Au$_{2}$In$_{4}$AgSn$_{3}$ in Amm2, no. 38; PBE (remark: doubtful); density of states within about 0.4 eV of the Fermi energy 0.412 states/eV per atom